Simulation summary

Crystal & Case & Method & Remark & Adsorption energy before reaction (negative if bound) [eV] & Reaction energy (from the separated reactants to the separated products) [eV] & Reaction energy (from the separated reactants to the separated products, at the best site found) [eV] & Reaction energy (from the separated reactants to the adsorbed products, before desorption) [eV] & Desorption energy of the gaseous product [eV] \\
\hline
α-cristobalite SiO$_2$(101) surface with 4.9 single silanol groups/nm² & reaction Ge-O-H* + GaMe3 → Ge-O-GaMe2* + CH4 (next cycle's ligand exchange; following O-H* + GeCl4 → O-GeCl3* + HCl and then O-GeCl3* + H2O → O-GeCl2(OH)* + HCl and then O-GeCl2(OH)* + H2O → O-GeCl(OH)2* + HCl and then O-GeCl(OH)2* + H2O → O-Ge(OH)3* + HCl; the grafted Ge is bonded to one O of the surface), A$_{cell}$ = 1.63 nm² & rev-vdW-DF2//r²SCAN+rVV10 & not checked against measurements & -0.68 & -1.27 & -1.63 & -1.47 & 0.20 \\